Crystal, Symmetry, Case, Method, p-type power factor along the optimal axis relative to the polycrystalline average
HgUO4, "R-3m, #166", "temperature: 600, doping: 20", r2SCAN, 1.21